When Ta2NbGa2 [P4/mbm] (using the Ta2NbSi2 cell parameters) is calculated with r2SCAN (remark: without LO-TO splitting), the ω_max(Γ) is 332 cm^-1.
We ran BEEF-vdW on LaNi4Si [Cmmm] and found that its DOS near EF (about ±0.4 eV) is 0.641 states/eV per atom.